W2Si [I4/mcm], neutral W vacancy, 24-atom cell / PBEsol / mean density of states in a window of roughly ±0.4 eV centred on E$_F$ 0.578 states/eV per atom
orthorhombic Y$_5$Ge$_6$ [Cmmm, no. 65], gallium-for-germanium substitution (9-fold site), 16.7% Ga / r2SCAN / mean density of states in a window of roughly ±0.4 eV centred on E$_F$ 0.469 states/eV per atom